Ga₅PNAs₂Sb (Cm, no. 8); r²SCAN; average distance between N and its 4 nearest neighbours 2.081 angstrom; average distance between P and its 4 nearest neighbours 2.391 angstrom
Ga₃SiCN₃ (Pm, no. 6); r²SCAN; average distance between N and its 4 nearest neighbours 1.932 angstrom
Ga₃AlN₃As (Pm, no. 6); r²SCAN; average distance between N and its 4 nearest neighbours 2.002 angstrom